| Crystal | Symmetry | Case | Theory | Length of the most stretched In–P bond at 0% tensile strain [Å] | Length of the most stretched In–P bond at 1% tensile strain [Å] | Length of the most stretched In–P bond at 2.5% tensile strain [Å] | Length of the most stretched In–P bond at 5% tensile strain [Å] | Length of the most stretched In–P bond at 7.5% tensile strain [Å] | Length of the most stretched In–P bond at 10% tensile strain [Å] |
|---|---|---|---|---|---|---|---|---|---|
| InP (indium phosphide) | No. 216 | ordered alloy with As substituting for 1 of 8 P atoms, neutral In8P7As supercell, space group F-43m, uniaxial tension along [111], all other stress components relaxed | r2SCAN | 2.567 | 2.580 | 2.601 | 2.640 | 2.689 | 2.744 |